First-principles data

## NbW<sub>2</sub>Si<sub>6</sub> in No. 21
DFT-PBEsol results
remark: without LO-TO splitting
highest Γ-point phonon frequency: 429 1/cm

## HfTaCu in No. 129
hybrid DFT (HSE06) results
electronic density of states near the Fermi level (within about 0.2 eV): 0.649 states/eV per atom
polycrystalline shear modulus in the Voigt-Reuss-Hill approximation: 63.45 GPa
E<sub>VRH</sub>: 166.0 GPa
c<sub>11</sub>: 203.6 GPa
c<sub>12</sub>: 100.4 GPa
c<sub>13</sub>: 118.2 GPa

## TlScF<sub>6</sub> in No. 148
DFT-PBEsol results
remark: doubtful: two programs disagree under PBEsol
mean atomic volume: 16.4 Å^3/atom

## Pb<sub>2</sub>Si<sub>3</sub> in No. 12, with the lattice vectors of Sn<sub>2</sub>Si<sub>3</sub>
DFT (r2SCAN) results
calculated E<sub>gap</sub>: 0.00 eV

## Sr<sub>2</sub>PdO<sub>4</sub> in No. 65
DFT-PBEsol results
lowest zone-centre optic mode frequency (negative when imaginary): 93.99 1/cm

## tetradymite-type Bi<sub>2</sub>Te<sub>2</sub>Se, under uniaxial strain of -1.5% in the [1-100] direction
optB86b-vdW results
strain energy: 1.206 meV/atom
uniaxial normal stress (compression negative): -0.774 GPa

## Ti<sub>3</sub>Au in No. 123, under biaxial strain of +2% in the (001) plane, other dimensions fixed
DFT (r2SCAN) results
lowest zone-centre optic mode frequency (negative when imaginary): 94.22 1/cm

## TaW3 in Cmcm
DFT (r2SCAN) results
electrical resistivity at 300 K: 4.5 μΩ·cm